Calculated properties

[r2SCAN+rVV10] NaAgIn2Se4 [R-3m], temperature: 600, phases: crystal: AIMD crystal volume at 600 K = 23.91 Å^3/atom
[r2SCAN] Lu5Co3 [P4/ncc]: net magnetic moment μ = 0.0 μB/atom
[the Bethe-Salpeter equation (on r2SCAN's bands)] Li₈(NO₃)₆(O₂) [#14]: lowest singlet exciton binding energy from the Bethe–Salpeter equation = 0.922 eV, splitting between the lowest singlet and the first non-dark singlet = 175 meV, singlet–triplet exchange splitting of the lowest exciton = 25.0 meV
[r2SCAN+rVV10] Cs₂RbInBiAs [#46], (010) surface: ionization potential = 2.2 eV
[r2SCAN] AgSi₂As₃ [#9]: atomic volume = 22 Å^3/atom
[r2SCAN, static, by perturbation theory] Cs₄Ti₃SiB₄O₁₆ [#121]: largest static nonlinear optical coefficient d for parallel polarisations = 4.95 pm/V, powder average of the second-order non-linear coefficient d at zero frequency = 3.62 pm/V
[r2SCAN] La5Mg3N7 [P63/mmc]: net magnetic moment μ = 0.0 μB/atom
[r2SCAN] Sc₂AsS [#166]: atomic volume = 19 Å^3/atom
[r2SCAN] W3O8 [Pbam]: reflectivity difference ΔR between polarisations at λ = 555 nm = 71 points
[r2SCAN] Sc₃S₂Cl₂ [#166]: atomic volume = 20 Å^3/atom
[r2SCAN] Ag₂ZnSiO₄ [#4]: incompressibility = 74 GPa
[Ziman's formula (on r2SCAN's electron-phonon coupling, with PBEsol's spin-orbit correction)] KBaCu₂Sb₂ [#99]: temperature coefficient of the phonon-limited resistivity at room temperature (r2SCAN, with any spin-orbit correction) = 0.342 % per K
[r2SCAN] Ba₃CeRuO₆ [#167]: ρ = 6.91 g/cm^3, E_compound − E_competing phases = 65 meV atom⁻¹, cohesive energy (E_coh) = 5.77 eV atom⁻¹
[r2SCAN] Sc₈Zn₃B₁₂ [#44]: atomic volume = 12 Å^3/atom
[HSE06] braggite (PdPt₃S₄): calculated minimum direct band gap = 1.32 eV
[G0W0 with the Bethe-Salpeter equation (from r2SCAN)] SbAsO₄ [#11]: G0W0-BSE energy of the first direct exciton = 5.19 eV, calculated exciton binding energy E_b accounted for in the optical band gap = 0.69 eV
[r2SCAN+rVV10] GaAlSb₂ [#115], temperature: 300: lattice thermal conductivity along the c axis at room temperature (BTE, r2SCAN) = 38.78 W/(m·K)
[r2SCAN] OsBe₂ [#139]: ρ = 11.34 g/cm^3, cohesive energy (E_coh) = 5.34 eV atom⁻¹, D(E_F) = 0.522 per eV per atom
[PBEsol] LiAl3Si6 [Pmma]: net magnetic moment μ = 0.0 μB/atom
[r2SCAN] SrPtO2 [Pmmm]: shear modulus μ = 41 GPa, modulus of elasticity = 110 GPa
[HSE06, on the structure from r2SCAN, of the electrons alone, at long wavelengths] ZrSnO3 [R3m]: HSE06 birefringence = 0.089, n_HSE06 = 2.243
[r2SCAN] WRuOs [Cmcm]: reflectivity at 58.4 nm (TDDFT) = 40.7 %, reflectivity at 30.4 nm (TDDFT) = 0.70 %, attenuation length at a wavelength of 58.4 nm from time-dependent DFT = 4.0 nm, attenuation length at a wavelength of 30.4 nm from time-dependent DFT = 16.8 nm
[r2SCAN] Zn₂Sb₃As [#76], temperature: 300: largest eigenvalue of κ_lat (r2SCAN, phonon BTE, T = 300 K) = 6.19 W/(m·K), mean κ_lat at room temperature with no phonon–isotope scattering (r2SCAN phonon BTE) = 5.78 W/(m·K), four-phonon scattering fraction for heat-carrying modes at room temperature from the Boltzmann transport equation with r2SCAN = 8.0 %, κ-weighted median phonon MFP (r2SCAN, BTE, 300 K) = 170.3 nm, κ_L along a at room temperature (BTE, r2SCAN) = 6.19 W/(m·K), component of the lattice thermal conductivity tensor along b at room temperature (DFT-r2SCAN, BTE) = 6.19 W/(m·K)
[r2SCAN] PbZnF₆ [#148]: formation energy = -2.3 eV atom⁻¹
[r2SCAN+U] Pb₂TiVO₆ [#46]: atomic volume = 13 Å^3/atom
[HSE06] BaBi [#189] (remark: without spin-orbit coupling): calculated E_g = 0.2 eV
[r2SCAN] HfIr₃B [#221]: shear modulus μ = 109 GPa, modulus of elasticity = 289 GPa
[r2SCAN] layered LiTiO₂ [#166] (remark: the magnetic order is undecided): largest atomic magnetic moment = 0.65 μ_B, volume magnetization μ_0M = 0.00 T, modulus of the electron spin polarization P(E_F) = 0.00 %, lowest energy among non-FM spin configurations, referenced to FM = -4 meV per magnetic atom
[r2SCAN] Li₄Pd₃As [#139]: ρ = 6.33 g/cm^3, cohesive energy (E_coh) = 3.21 eV atom⁻¹, D(E_F) = 0.22 per eV per atom
[r2SCAN+rVV10] TlYTe₂ [#166], (101̄4) surface: surface energy = 0.4 J m-2
[Boltzmann equation in r2SCAN] Li₂AuTaTe₄ [#28]: r2SCAN BTE coherent share of κ_lat at room temperature = 5.66 %, max/min LTC anisotropy at room temperature (DFT-r2SCAN + BTE) = 1.39, minimum over directions of the lattice thermal conductivity κ_l at room temperature from r2SCAN Boltzmann transport = 0.81 W/(m·K), mean fractional phonon linewidth ⟨Γ/ω⟩ at room temperature from r²SCAN = 4.2 %, average κ_L at room temperature (BTE, r2SCAN) = 0.94 W/(m·K)
[r2SCAN] TlSn₂TeSe₂ [#44]: formation energy = -0.3 eV atom⁻¹